## orthorhombic strontium calcium selenide SrCa3Se4 (space group Cmmm), evaluated at temperature T = 300 K
r2SCAN+rVV10 results
median free path (heat carriers): 40 nm
median speed (heat carriers): 2.4 km/s
median lifetime (heat carriers): 17 ps